{"formula": "ordered Co2HfSi0.5Ge1.5", "sg": "Amm2", "xc": "HSE06", "volume [Å³ per atom]": 13.8}